{"formula": "Mo4S3Se2Te3", "sg": "Cm", "case": "neutral Mo vacancy (V_Mo) (next to 2 S, 2 Se and 2 Te), 24-atom simulation cell, with respect to the elemental phases", "xc": "PET-OMAD-S (machine-learned potential)", "remark": "doubtful: it includes the strain energy of another functional's geometry", "formation energy [eV]": 4.29}